Calculated properties

r2SCAN+D3(BJ) gives a sheet of In2TeS (R3m) (2 layers) (remark: doubtful) an ionization potential of 5.93 eV.
DFT (PBEsol) predicts that the (110) surface of Rb2PdF3Br (Amm2) (7.2 Å film) (remark: doubtful: the cells may differ in a second way, such as a distortion that only some of them made, so their differences needn't come from the stated change) has an ionization potential of 4.94 eV.
HSE06 hybrid DFT gives the CsClF<sub>2</sub>(100) surface (C2/m, monoclinic) (12.5 Å thick film) an ionization potential of 7.82 eV.
rVV10 gives a sheet of TiS3 (Cmcm) (1 layer) an ionization potential of 5.56 eV.
HISS gives the (110) surface of CdSiSb2 (I-42d) (4.5 Å film) an ionization potential of 5.53 eV.
DFT (PBEsol) predicts that the (010) surface of Bi3TeSe3 (P21/m) (8.1 Å film) has an ionization potential of 4.76 eV.
DFT-LDA predicts that the (010) surface of SbAlTe3 (P21/m) (6.1 Å film) has an ionization potential of 5.54 eV.
r2SCAN+D3(BJ)-ATM predicts that the half-Heusler TiRhSb(110) surface (F-43m, cubic) (4.3 Å thick film) has an ionization potential of 4.38 eV.
DFT-LDA gives the Bi<sub>3</sub>GaO<sub>6</sub>(001) surface (P2<sub>1</sub>/c, monoclinic) (16.2 Å thick film) (remark: doubtful: the cells may differ in a second way, such as a distortion that only some of them made, so their differences needn't come from the stated change) an ionization potential of 5.09 eV.
DFT (PBEsol) gives a 2D sheet of InSiTe<sub>3</sub> an ionization potential of 5.22 eV.
r2SCAN meta-GGA predicts that the Rb<sub>2</sub>WF<sub>4</sub>Cl<sub>2</sub>(010) surface (C2/m, monoclinic) (6.2 Å thick film) has an ionization potential of 2.72 eV.
HISS gives a sheet of InGa5Te4S2 (Cm) (2 layers) (remark: doubtful) an ionization potential of 5.91 eV.
TASK gives the Al<sub>3</sub>AsSb<sub>2</sub>(100) surface (I-4m2, tetragonal) (8.5 Å thick film) an ionization potential of 5.18 eV.
MS-PBEl predicts that the Cs<sub>2</sub>Cd<sub>2</sub>SnTe<sub>4</sub>(010) surface (C2/m, monoclinic) (4.6 Å thick film) has an ionization potential of 4.17 eV.
DFT-LDA gives the Ga<sub>2</sub>Al<sub>2</sub>NP<sub>3</sub>(010) surface (Cm, monoclinic) (5.5 Å thick film) an ionization potential of 5.44 eV.
HSE06 hybrid DFT predicts that the Cs<sub>2</sub>ReFBr<sub>5</sub>(100) surface (I4mm, tetragonal) (7.5 Å thick film) (remark: not the ground state) has an ionization potential of 6.59 eV.